Hf₄AlC₂Se (P6̄m2, hexagonal), (112̄0)-oriented surface, thickness t = 8.3 Å
functional: HSE06
remark: doubtful: it includes the strain energy of another functional's geometry
γ_surf: 2.30 J m⁻²